| formula | symmetry | case | functional | result |
|---|---|---|---|---|
| TaNb3Ga2B2 | P3m1 | - | r²SCAN | volume per atom 15.1 Å^3/atom |
| Fe1 O6 Se2 | P21/c, #14 | - | r2SCAN+U | Fe 3d electron count per atom (filled states) 5.6; mean energy of the filled iron 3d states measured from the valence band edge -6.04 eV; Se 4p electron count per atom (filled states) 2.0; mean energy of the filled selenium 4p states measured from the valence band edge -5.01 eV; O 2p electron count per atom (filled states) 4.9; mean energy of the filled oxygen 2p states measured from the valence band edge -3.05 eV |
| Rb2NpCl4F2 | C2/m | 237Np Mössbauer spectrum | r²SCAN | chemical isomer shift of neptunium with respect to NpAl2 -6 mm/s |
| TiGeSe | P4/nmm | - | r²SCAN | optical reflectivity R at 450 nm 51 %; optical reflectivity R at 550 nm 50 %; optical reflectivity R at 633 nm 51 %; optical reflectivity R at 650 nm 50 % |